First-principles data

| compound | space group | case | theory | remark | result |
|---|---|---|---|---|---|
| F2 adsorbate on a clean CoSi2(111) substrate ending in a Si/Co/Si trilayer | - | coverage 0.91 per nm², reacted: split into 2 × F (on Si), 1 F-F bond opened | RPBE | not checked against measurements | adsorption energy with surface reaction, referenced to the gas-phase molecule (exothermic negative) -7.26 eV |
| α-aluminum oxide | R-3c | V_Al defect, charge +1, spin 1, about C1 symmetry, nucleus: Al with 6 O at 1.84 to 1.96 Å, 1.91 Å from the atom with the most spin | DD-PBE0 on HSE06 geometries | the state is in doubt; the isotropic part lacks core polarization | ²⁷Al isotropic hyperfine coupling constant -9.76 MHz; b(²⁷Al) = (A_∥ − A_iso)/2 0.74 MHz |